{"compound": "F8InNi2", "space_group": "No. 12", "system": "fixed Pd2InF8 cell", "method": "vdW-DF-cx", "electronic density of states near the Fermi level (within about 0.4 eV) [states/eV per atom]": 0.506, "spin polarisation of the electronic states near the Fermi level [%]": -7.95, "largest single-site spin moment (m_max) [μB]": 1.239}
{"compound": "SSe3SnZr", "space_group": "No. 156", "method": "vdW-DF", "remark": "without LO-TO splitting", "highest phonon wavenumber at q = 0 (without LO–TO splitting) [1/cm]": 282}
{"compound": "Al3As2InSb2", "space_group": "No. 160", "system": "at 6 gigapascals", "method": "DD-PBE0", "theoretical Eg [eV]": 1.3}
{"compound": "Mo3WN4", "space_group": "P-6m2", "system": "-1.6% uniaxial strain along [11-20]", "method": "HSE", "atomic volume [Å3/atom]": 10}
{"compound": "Si2TaTe2Zr", "space_group": "No. 74", "method": "r2SCAN+rVV10", "electronic density of states near the Fermi level (within about 0.4 eV) [states/eV per atom]": 0.299, "excess enthalpy over a mechanical mixture of P4/nmm TaSiTe and P4/nmm ZrSiTe [meV/atom]": 7.869}
{"compound": "wurtzite-stannite Cu2MgSe4Si", "system": "-2.4% [010] uniaxial strain", "method": "TM", "theoretical Eg [eV]": 1.1}
{"compound": "Ag2CdHfSe2Te2", "space_group": "No. 42", "method": "GGA-PBEsol", "remark": "doubtful", "average electron effective mass [m_e]": 0.65}
{"compound": "Mn5S4Se", "space_group": "No. 8", "method": "HSE", "remark": "not the ground state", "ΔHf [eV per atom]": -1.1}
{"compound": "Ag2CaMgZn", "space_group": "No. 22", "method": "BEEF-vdW", "theoretical Eg [eV]": 0.0}
{"compound": "I6In2KLa", "space_group": "No. 146", "method": "evGW@r2SCAN", "theoretical Eg [eV]": 4.8}
{"compound": "ScV3B8", "space_group": "P6/mmm", "method": "GGA-PBEsol", "atomic volume [Å3/atom]": 8}
{"compound": "NPS", "space_group": "No. 24", "method": "r²SCAN", "remark": "without LO-TO splitting", "highest phonon wavenumber at q = 0 (without LO–TO splitting) [1/cm]": 1125}
{"compound": "Cd2MgS3", "space_group": "No. 71", "system": "+4.5% shear, axes [010] and [001]", "method": "DD-r2SCANH", "theoretical minimum direct band gap [eV]": 1.968}
{"compound": "Br4K2Pb", "space_group": "No. 12", "method": "optPBE-vdW", "remark": "doubtful: it relaxed to a cell whose proportions differ from the given one's by over 8%", "atomic volume [Å3/atom]": 36}
{"compound": "NaGeAs", "space_group": "P3m1", "method": "PBEsol+D3", "remark": "without LO-TO splitting", "highest phonon wavenumber at q = 0 (without LO–TO splitting) [1/cm]": 273}
{"compound": "CSi3Sn2", "space_group": "No. 44", "method": "HSE03", "lowest zone-centre optic mode frequency (negative when imaginary) [1/cm]": 63.14}
{"compound": "Cl2PtTe", "space_group": "No. 2", "method": "rVV10", "K0 [GPa]": 30}
{"compound": "Fe3Y2Zn", "space_group": "No. 166", "method": "GGA-PBEsol", "remark": "without LO-TO splitting", "highest phonon wavenumber at q = 0 (without LO–TO splitting) [1/cm]": 241}
{"compound": "Au2GaPd", "space_group": "No. 69", "method": "HSE", "theoretical Eg [eV]": 0.0}
{"compound": "CGa2LaRu2", "space_group": "No. 123", "method": "PET-OMAD-S (machine-learned potential)", "atomic volume [Å3/atom]": 16}
{"compound": "Ta2Ti5", "space_group": "No. 139", "method": "GGA-PBEsol", "atomic volume [Å3/atom]": 17}
{"compound": "F6IrK", "space_group": "No. 166", "method": "GGA-PBEsol", "GH [GPa]": 6.30, "E_VRH [GPa]": 16.78, "C11 [GPa]": 26.57, "C12 [GPa]": 16.33, "C13 [GPa]": 8.62, "C33 [GPa]": 29.50}
{"compound": "AlN", "system": "+2.25% shear, axes [0001] and [11-20]", "method": "r²SCAN", "total energy per atom referenced to zero strain [meV/atom]": 2.028, "stress in shear [GPa]": 2.773}
{"compound": "Ga6InP7", "space_group": "No. 160", "system": "at 4 gigapascals", "method": "GFN1-xTB (tight binding)", "atomic volume [Å3/atom]": 22}